DFT results

compound; symmetry; functional; volume [Å³/atom]
Pd3Zn4; I4/mmm; r2SCAN; 13.9
NbLi2H7; No. 11; r2SCAN; 8.2